Within DFT (r2SCAN), the (11-20) surface of BaTiO3 (P63/mmc) (ending in half a plane of O over O, from the bulk band edges) is found to have an ionization potential of 6.0 eV.

The (001) face of monoclinic GaIn7O12 (C2/c) (InO2-terminated, with InGaO2 beneath, from the bulk band edges) was studied in DFT (r2SCAN), where its ionization potential equals 6.4 eV.

Within DFT (r2SCAN), the (21-30) surface of wurtzite ZnS (P63mc) (ending in ZnS over ZnS, from the bulk band edges) is found to have an ionization potential of 6.3 eV. In the lab, ZnS (phase not stated) shows an ionisation energy of 7.5 eV.

Within hybrid DFT (HSE06), the (10-2) surface of Sb3AsSe6 (P21/m) (ending in Se over Se and SbAsSe3, from the bulk band edges) is found to have an ionization potential of 5.0 eV.

The (02-21) face of rhombohedral Ba3IrO6Sr (R-3c) (terminated by O (out of BaSrO2), with Ba, Ir, Ba, O, O, BaSrO2 and O beneath, from the bulk band edges) was studied in DFT (r2SCAN), where its ionization potential equals 1.8 eV.

The (111) face of cubic Al2Se4Zn (Fd-3m) (terminated by half a layer of Al, with Se beneath, from the bulk band edges) was studied in DFT (r2SCAN), where its ionization potential equals 6.8 eV.

Within hybrid DFT (HSE06), the (001) face of monoclinic BaO9TeW2 (P21) (Ba-terminated, with O beneath, from the bulk band edges) is found to have an ionization potential of 6.5 eV.

The (01-12) face of rhombohedral Al7GaO12 (R-3) (terminated by half a layer of O, with 4 O and 4 Al beneath, from the bulk band edges) was studied in hybrid DFT (HSE06), where its ionization potential equals 9.7 eV.

Within hybrid DFT (HSE06), the (001) surface of InSb2S4F (C2/m) (ending in S over In, from the bulk band edges) is found to have an ionization potential of 6.2 eV.

The (001) face of triclinic H7K2O9P3 (P-1) (KO2-terminated, with K beneath, from the bulk band edges) was studied in DFT (r2SCAN), where its ionization potential equals 7.4 eV.

Within hybrid DFT (HSE06), the (100) face of monoclinic BaF10Te2 (C2/c) (F-terminated, with F and Te beneath, from the bulk band edges) is found to have an ionization potential of 8.3 eV.

Within hybrid DFT (HSE06), the (021) surface of PdSeO4 (C2/c) (ending in O over half a plane of Pd and Se, from the bulk band edges) is found to have an ionization potential of 8.2 eV.

The (110) face of monoclinic Al2Cu2STe3 (C2) (S-terminated, with Al beneath, from the bulk band edges) was studied in r2SCAN+rVV10, where its ionization potential equals 5.1 eV.

Within DFT (r2SCAN), the (110) surface of pyrite-type ZnSe2 (Pa-3) (ending in Se over Zn (out of Zn2Se2) and Se, from the bulk band edges) is found to have an ionization potential of 5.4 eV.

The (100) face of MgO (MgO-terminated, with MgO beneath, from the bulk band edges) was studied in DFT (r2SCAN), where its ionization potential equals 5.4 eV. Experiment gives it an ionisation energy of 6.7 eV (rock-salt, (100) face).

Within hybrid DFT (HSE06), the (110) face of tetragonal Li4O5U (I4/m) (Li-terminated, with O beneath, from the bulk band edges) is found to have an ionization potential of 6.6 eV.

Within DFT (r2SCAN), the (001) face of melilite-type Ge2MgO7Sr2 (terminated by 2 Sr, with 2 O beneath, from the bulk band edges) is found to have an ionization potential of 3.8 eV.

Within DFT (r2SCAN), the (100) face of triclinic BiCaO6SrY (P-1) (O-terminated, with O, O and Ca2YBi beneath, from the bulk band edges) is found to have an ionization potential of 6.2 eV.

The (110) face of orthorhombic CrS4ScZn (Imma) (terminated by half a layer of Zn, with S beneath, from the bulk band edges) was studied in DFT (r2SCAN), where its ionization potential equals 6.0 eV.

The (001) face of triclinic In2SeTe3Zn (P1) (terminated by half a layer of In, with 2 Te beneath, from the bulk band edges) was studied in hybrid DFT (HSE06), where its ionization potential equals 5.2 eV.

Within hybrid DFT (HSE06), the (010) face of monoclinic Ag3RbTe2 (C2/m) (Ag3RbTe2-terminated, with Ag3RbTe2 beneath, from the bulk band edges) is found to have an ionization potential of 4.5 eV.

The (010) face of orthorhombic Cu2GeS2Se2Zn (Fmm2) (Cu2Se2-terminated, with ZnGeS2 beneath, from the bulk band edges) was studied in DFT (r2SCAN), where its ionization potential equals 5.4 eV.

The (110) face of tetragonal Mg4O5V (I4/m) (MgO-terminated, with MgO and VO beneath, from the bulk band edges) was studied in hybrid DFT (HSE06), where its ionization potential equals 3.2 eV.

The (110) face of Ruddlesden–Popper O7Sr3Ti2 (I4/mmm) (terminated by half a layer of O, with Sr3Ti2O3 beneath, from the bulk band edges) was studied in hybrid DFT (HSE06), where its ionization potential equals 6.7 eV.